First-principles data

crystal & symmetry & method & volume [Å³/atom] \\
\hline
SiGe & Pmma & DFT-PBEsol & 21.3 \\
Au₄Cu₂Li₃ & C2/m, no. 12 & vdW-DF3-opt1 & 14.5 \\